DFT results

Compound & Case & Method & Remark & Binding energy relative to the solute's most stable bulk Mo site, negative when bound [eV] \\
\hline
asymmetric coincidence-site-lattice GB in bcc Mo, Σ = 75, 52.2°, (3 $\bar{4}$ 0)/(2 $\bar{1}$1 10), with O interstitial & MLFF-screened site, rank 88 out of 142 counting from the most stable, areal solute concentration 0.67 atoms/nm² & RPBE & not checked against measurements & -0.93 \\